Calculated properties

Compound & Case & Method & Remark & Lowest single-hop migration barrier [eV] & E$_{sol}$(TS) of the lowest-barrier hop, ref. bulk Sn [eV] \\
\hline
Sn_i in amorphous Ta$_4$N & inserted into the largest voids, then relaxed, average over sites & RPBE on r²SCAN geometries & the same calculation in r2SCAN missed its lab check; a learned potential made the glass; single hops understate the barrier to diffusion & 2.11 & 2.37 \\